Calculated properties

* LaPtBi in F-43m, #216, in the unit cell of LuPtBi: DFT (PBE) average distance from each atom to its closest neighbor 2.893 Å, mean bond length between the La site and its 4 nearest neighbours 2.893 Å
* NaSr2O6Cl in Fm-3m: MACE-MPA-0 (machine-learned potential) (remark: without LO-TO splitting) ω_max(Γ) 635 cm^-1
* Mg₅ZnO₆ in C2/m, #12, ε_biax = +2% in the (001) plane, all other strains zero: DFT (PBE) electron band mass 0.30 m0
* Fe₂Co₃Pt in Cmmm, #65, uniaxial strain ∥ [001]: -1%: DFT (PBEsol) volume per atom 11.7 Å³ per atom
* Ru₃RhCo₂Al₆ in Cmmm, #65: DFT-LDA electronic DOS in a window of about ±0.4 eV centered on the Fermi energy 0.628 states/eV per atom
* ScAlO₃ perovskite in Pnma, #62, uniaxial strain ∥ [001]: -1.5%: DFT (PBEsol) calculated E_gap 4.71 eV
* Al₂TeSe in R3m, #160: PBE+D3(BJ) (remark: without LO-TO splitting) ω_max(Γ) 447 cm^-1
* Co₂Ni₂SiGe₃ in Pm, #6, -3% strain along the [010] axis, no transverse cell relaxation: DFT (r2SCAN) electronic DOS in a window of about ±0.2 eV centered on the Fermi energy 0.338 states/eV per atom